Calculated properties

amorphous Al2O3 with 7.2×10¹⁴ OH/cm², reaction MoCl5 → MoCl4* + Cl* at a full inhibitor layer of butylsilane (bound by SiH3(nBu) + H* → SiC4H11* + H2; 2.7 per nm²), 1.11 nm² cell by HSE06-D3(BJ)//r2SCAN+rVV10 (remark: not checked against measurements; one patch of a glass that a learned potential made; the slab has a lower form) -> reaction energy with the products still adsorbed, referenced to the separated reactants -0.88 eV
Cu2O(100) with bridging OH at an areal density of 5.6/nm², standing in for copper's native oxide, reaction C4H9S* + H2O → BuSH + OH* at a full inhibitor layer of butanethiol (bound by BuSH + OH* → C4H9S* + H2O; 5.6 per nm²), 1.43 nm² cell, gas at 10 Pa by transition-state theory on rev-vdW-DF2//r2SCAN+rVV10 (remark: r2SCAN+rVV10 missed its lab check on layers' densities and losses) -> base-10 logarithm of the per-site net rate in s⁻¹ at 150 °C, assuming no competing reactions -21.2, base-10 logarithm of the per-site net rate in s⁻¹ at 250 °C, assuming no competing reactions -17.0, base-10 logarithm of the per-site net rate in s⁻¹ at 350 °C, assuming no competing reactions -14.1, base-10 logarithm of the per-site net rate in s⁻¹ at 450 °C, assuming no competing reactions -11.9